DFT results

| formula | symmetry | functional | result |
|---|---|---|---|
| K3Na3FeCl8 | C2/m | r²SCAN+U+rVV10 | spontaneous magnetization 0.12 T |
| V2Pd8Cu | Immm | r2SCAN | magnetic moment 0.00 Bohr magnetons per atom |
| Na$_2$AgBi | Cmcm | r²SCAN+rVV10 shifted to the HSE06 gap | calculated E$_{onset}$ − E$_g$ 0.32 eV; direct absorption edge (α = 10 μm⁻¹) 1.44 eV; direct-transition absorption coefficient α(589 nm) 49 per μm; ideal solar cell efficiency η (thickness L = 0.5 μm, direct absorption) 21.4 % |
| SmPtGe | Pmmn | r2SCAN | Sm 5d projected DOS at the Fermi level (states/eV per Sm atom) 0.36; Pt 5d projected DOS at the Fermi level (states/eV per Pt atom) 0.17; Ge 4s projected DOS at the Fermi level (states/eV per Ge atom) 0.017; Ge 4p projected DOS at the Fermi level (states/eV per Ge atom) 0.26 |
| La$_4$BiSbS$_2$ | P2/m | r²SCAN+rVV10 | La 5d projected DOS at the Fermi level (states/eV per La atom) 0.68; La 4f projected DOS at the Fermi level (states/eV per La atom) 0.13; Bi 6s projected DOS at the Fermi level (states/eV per Bi atom) 0.002; Bi 6p projected DOS at the Fermi level (states/eV per Bi atom) 0.14; Sb 5s projected DOS at the Fermi level (states/eV per Sb atom) 0.002; Sb 5p projected DOS at the Fermi level (states/eV per Sb atom) 0.12 |
| MgHfPt | Pnma | r2SCAN | Hf 5d projected DOS at the Fermi level (states/eV per Hf atom) 0.72; Pt 5d projected DOS at the Fermi level (states/eV per Pt atom) 0.14 |
| TaVW$_4$ | P4/mmm | r2SCAN | Bader volume averaged over Ta sites 14.3 Å3; Bader volume averaged over V sites 10.4 Å3; Bader volume averaged over W sites 17.4 Å3 |
| VMoCr14 | Cmmm | r2SCAN | ρλ figure of merit along the worst transport axis 28.7 ×10⁻¹⁶ Ω m²; transport spin polarisation -3 % |
| TaBe | Cmcm | r2SCAN | average net Bader charge per Ta atom 0.44 e; average net Bader charge per Be atom 0.23 e |
| La$_2$Cu$_7$Zn$_2$Al | P2/m | r2SCAN | lightness in the CIE L*a*b* color space 80; a* (CIELAB colour) 8; CIELAB b* (+ yellow, − blue) 8; C* 12 |
| RbLiMnSe$_2$ | I$\bar{4}$m2 | r²SCAN + SOC | MAE/V 0.14 MJ/m³; anisotropy energy E$_{ani}$ 0.11 meV per magnetic atom |
| CuZrF$_6$·4H$_2$O | P2$_1$/c | r²SCAN+rVV10 | 46 component of the elastic stiffness tensor in Voigt notation -2.2 GPa |